First-principles data

ZnCu3O4 (Pmm2); HSE06; largest single-site spin moment (m_max) 0.741 μB
ordered CuSn0.5Si0.5O3 (Pmm2); PBEsol+SOC (remark: not the ground state); largest single-site spin moment (m_max) 0.599 μB; maximum absolute local orbital moment 0.064 μB